Al on the Si site at the Σ11 (113)[1-10] symmetric tilt grain boundary in fluorite CoSi2, one impurity atom per 0.94 nm²; r²SCAN (remark: not checked against measurements); ΔE_seg for the lowest-energy segregation site, bulk CoSi2 substitutional reference (negative = attractive) -0.64 eV
P substituting for Si at the coincidence interface of Si-terminated CoSi2(111) with Ta-terminated WC-type TaN(0001), one solute atom per 0.86 nm², matched at 7:12 surface cells, rotated by 10.9°, TaN strained by -2.2% and -2.2%; RPBE (remark: not checked against measurements; an idealized interface, with no sites tried inside the TaN); ΔE_seg for the lowest-energy segregation site, bulk CoSi2 substitutional reference (negative = attractive) -0.54 eV